Calculated properties

The (Liᵢ–C_O) defect complex in monoclinic HfO₂ (q = +1, 4-fold coordinated O site, host O–Hf bond lengths 2.14–2.25 Å) was studied in r²SCAN (remark: such values missed their lab check, which had only other elements; the frozen core may make Hf's shifts 10 to 20% too large), where its initial-state Hf 4f binding-energy shift from the perfect crystal (one atom 3.9 Å from the defect's centre) equals 0.60 eV.